LDA gives tantalum-site antimony (SbTa) in D022 TaAl3 in I4/mmm (1-in-9 replacement) (remark: doubtful: it includes the strain energy of another functional's geometry) a substitution energy of 4.19 eV.

N12 gives the (100) surface of Ag2 Ge1 S2 Se1 in Cmc2_1 (17.7-Å-thick slab) an ionization potential of 5.38 eV.

r²SCAN gives the (110) surface of Hf2 Ir3 Mg1 in P4/mmm (8.9-Å-thick slab) a mean distance to the nearest neighbour of 2.691 Å, a distance between the film's outermost nuclei of 6.995 Å and a shortest distance between two atoms of 2.569 Å.

r²SCAN gives S3 Se3 Te1 Zn7 in Cm an electron effective mass of 0.15 m_e.

PET-OMAD-S+D3(BJ) (machine-learned potential) gives In1 S1 Sb3 Te5 in Cm a bulk modulus of 49 GPa.

In the lab, La2MnNiO6 (double perovskite) shows an ordered moment of 3 μB (ceramic, for Mn, neutron diffraction). BEEF-vdW predicts that monoclinic La2MnNiO6 has a largest spin moment on one atom of 2.836 μB.

HSE predicts that iridium-site manganese (MnIr) in A15 Nb3Ir (1-in-8 replacement) has a density of states within about 0.4 eV of the Fermi level of 0.425 states/eV per atom.

r²SCAN predicts that the (111) surface of Sb1 Ti3 in Pm-3m (4.7-Å-thick slab) has a density of states within about 0.2 eV of the Fermi level of 1.489 states/eV per atom.

TM predicts that Nb1 S2 in R3m has a density of states within about 0.2 eV of the Fermi level of 0.657 states/eV per atom.

optB86b-vdW predicts that a neutral Si vacancy (site 6 of 6) in GeSi3C3Sn in P1 (32-atom cell) has a density of states within about 0.4 eV of the Fermi level of 0.183 states/eV per atom.

r²SCAN+rVV10 gives the (110) surface of Al3 Ni2 Pd1 in P4/mmm (8.2-Å-thick slab) a surface energy of 1.83 J/m2.

r²SCAN+SOC predicts that Ba2 Ga1 Sr1 in P4/mmm has a formation energy of -0.22 eV/atom.

LDA predicts that a neutral tin-on-zirconium antisite (SnZr) in Cl6 Sn1 Zr1 in R-3 (32 atoms per supercell, pure elements as reference) (remark: doubtful: it includes the strain energy of another functional's geometry) has a formation energy of 4.53 eV.

GGA-PBEsol predicts that the (100) surface of Ir1 Pt8 in I4/mmm (8.3-Å-thick slab) has a surface energy of 2.33 J/m2.

HSE predicts that the (100) surface of SrAs in Immm (11.4 Å film) has a theoretical band gap of 0.40 eV.

r²SCAN gives the (001) surface of MgS2 in Pa-3 (9.1 Å film) an electron affinity of 3.05 eV.